Calculated properties

Al8Bi2O15 (C2/c, #15) was studied in HSE06, where its calculated direct gap Eg^dir equals 3.51 eV.
RuNbSb half-Heusler was studied in an optimally tuned hybrid (PBE-based), where its short-range HFX fraction αSR (tuned) equals 3.8 % and its spread of the Wannier function used for tuning equals 3.04 Å².